Calculated properties

orthorhombic Y6NiCu2 [Immm]; r²SCAN; 4d orbital population per Y atom (occupied states) 2.1; normalized first moment of the occupied Y 4d projected density of states about E_F -1.40 eV; 3d orbital population per Ni atom (occupied states) 8.8; normalized first moment of the occupied Ni 3d projected density of states about E_F -1.82 eV; 3d orbital population per Cu atom (occupied states) 9.7; normalized first moment of the occupied Cu 3d projected density of states about E_F -3.43 eV
monoclinic Sr2PdNpO6 [C2/m]; r²SCAN; ΔE_f -2.70 eV/atom
monoclinic La2SnBi6 [C2/m]; r2SCAN+rVV10; electric field gradient V_zz at La 2.53 ×10²¹ V/m²; (V_xx − V_yy)/V_zz at the La site 0.94; magnitude of e²qQ/h at the La site 12.6 MHz; highest zero-field quadrupole resonance frequency of the La nuclei 2.44 MHz; electric field gradient V_zz at Sn 27.4 ×10²¹ V/m²; (V_xx − V_yy)/V_zz at the Sn site 0.25
tetragonal Nb2Rh9Cu [P4/mmm]; r²SCAN; lightness in the CIE L*a*b* color space 85; CIELAB red-green coordinate a* 0.00; CIELAB b* (+ yellow, − blue) 0.00; CIELAB chroma 0.00